ScNiPdIn (space group F$\bar{4}$3m) / r2SCAN+rVV10 / volume per atom 16.1 Å3/atom
ordered InAs$_{0.5}$Sb$_{0.5}$ (space group P3m1) / PET-OMAD-S (machine-learned potential) / volume per atom 31.4 Å3/atom